PtNb₆Ge [Pm-3, #200], neutral Nb on the Pt site, 32-atom simulation cell, with respect to the elemental phases; hybrid DFT (HSE06) (remark: doubtful: it includes the strain energy of another functional's geometry); formation enthalpy: 0.99 eV
Hg2STe [I-42d], (110) surface, 8.8 Å film; N12-SX; calculated E_g^dir: 1.442 eV